DFT results

According to B2GP-PLYP-D3(BJ)//ωB97X-D3(BJ), the TiCl₂Br + Br⁻ channel of DEA to gaseous TiCl₂Br₂ (remark: not checked against measurements) has a thermodynamic threshold energy at 0 K of 0.22 eV.
At the r²SCAN+rVV10//rev-vdW-DF2 level, CCHC* → CHC* + C* on Ir(111) (remark: not checked against measurements) shows a reaction energy relative to isolated adsorbed species, without coadsorbate interactions of -0.05 eV.
According to HSE06-D3(BJ)//r²SCAN+rVV10, the reaction O-H* + Cu(acac)2 → O-Cu(acac)* + Hacac (first ligand exchange) on hydroxylated α-cristobalite SiO₂(101) with 4.9 single silanols per nm² (1.63 nm² surface cell) (remark: r2SCAN+rVV10 missed its lab check on barriers) has an activation barrier from the adsorbed state of 0.37 eV, a saddle-point energy relative to the separated reactants of -1.12 eV, an E_b,rev referenced to the adsorbed products of 0.05 eV and an E_a,overall incl. desorption (largest energy increase from any state to a later one) of 1.50 eV.
At the DFT-PBEsol level, t-HfO₂:Er (P42/nmc) with 6.25% Er on the cation sublattice and 1.56% charge-compensating V_O on the O sublattice (0% biaxial strain relative to the polar phase's (001) plane, lowest-energy orientation for this phase, one Hf₃₀Er₂O₆₃ SQS cell) (remark: not checked against measurements; the tetragonal cell is distorted, and is tetragonal only on average) shows an average high-frequency dielectric constant ε_∞ of 5.07.
At the LAK on r²SCAN geometries level, an O atom (bonded to 4 In at 2.08 to 2.41 Å) in amorphous-phase In₂O₃ (no defects, quench #4) (remark: such values missed their lab check; a learned potential made the glass) shows a nuclear quadrupole coupling constant C_Q of ¹⁷O of -2.81 MHz.
According to transition-state theory on RPBE with r²SCAN+rVV10's prefactor, one Ru ad-atom on Ru(0001) covered by 1.0 ML of pseudomorphic Al (remark: not checked against measurements; the added element's arrangement is assumed) has a jump rate per path along the easiest diffusion direction at 25 °C of 7.5e+06 s⁻¹, a jump rate per path along the easiest diffusion direction at 100 °C of 1e+08 s⁻¹, a jump rate per path along the easiest diffusion direction at 250 °C of 1.9e+09 s⁻¹ and a jump rate per path along the easiest diffusion direction at 400 °C of 1e+10 s⁻¹.
At the harmonic transition-state theory on optB88-vdW//rev-vdW-DF2 level, the reaction Ir(EtCp)(cod)* → Ir(cod)* + (EtCp)* on Si-terminated IrSi(011) (axes b < a < c) (cod: 1,5-cyclooctadiene) (remark: the same calculation in rev-vdW-DF2 missed its lab check on barriers; the barrier may be far too high, as the path may not begin at the reactant's lowest pose; DFT didn't follow the whole path) shows a log10 k_f(200 °C) in s⁻¹ of 1.4, a log10 k_f(300 °C) in s⁻¹ of 3.3, a log10 k_f(400 °C) in s⁻¹ of 4.6, a log10 of the reverse rate coefficient in s⁻¹ per surface site at 300 °C, for unit coverages of the reacting species of -13.9 and a base-10 logarithm of the reactive sticking coefficient at 300 °C of -2.7.
At the ωB97M(2)//PBE0-D3(BJ) level, the gas-phase reaction Nb(CH3O)5 → Nb(CH3O)3(HCHO) + CH3OH (remark: the same calculation in ωB97M-V missed its lab check on main-group barriers) shows a one-step enthalpy of activation, 298 K of 175.2 kJ/mol.
According to r²SCAN on HSE06 geometries, Sc at a substitutional site in diamond cubic Si (charge 0, spin 1/2, about Cs symmetry, nucleus: Si with 4 Si at 2.35 to 2.36 Å, 7.19 Å from the atom with the most spin) (remark: sensitive to the k-mesh) has a spin-up minus spin-down electron count in the atom's Voronoi cell of 0.009 electrons.
According to r²SCAN+rVV10, ZnMe2 adsorbed on Si0.5Ge0.5(100)-(2×1), with one H on each dimer atom (0.82 intact molecules per nm²) (remark: one random arrangement of the alloy; at best metastable, as a reacted form is lower in r2SCAN+rVV10) has an adsorption-induced deformation energy of the surface of 0.01 eV, an adsorbate deformation energy of 0.00 eV, an interaction energy of the strained adsorbate and surface in the distortion/interaction analysis of -0.44 eV and a nonlocal dispersion contribution to the adsorption energy of -0.27 eV.
According to DFT-PBEsol, the C54 TiSi₂ (011) twin boundary with Cl substituting for Ti (solute coverage 0.88 nm⁻², axes a < b < c) (remark: not checked against measurements) has a minimum E_seg with respect to an equivalent bulk TiSi₂ site (negative if bound) of -1.24 eV.
According to HSE06 ΔSCF on r²SCAN+rVV10 geometries, a surface Zr atom (bonded to 6 O, and to N of the adsorbate; 0.9 Å below the adsorbate-free surface's top heavy atom; one of 2 alike) beside intact adsorbed Hf(NMe2)4 on bare monoclinic ZrO2(-111) (coverage 0.75 per nm²) (remark: its lab check passed, but had no case like this; its calibration, in a metal, may not carry over; less sure for a transition metal in a compound) has an E_B(Zr 3d5/2) (adsorbate-free surface E_vac = 0, calibrated to one experimental line) of 186.48 eV.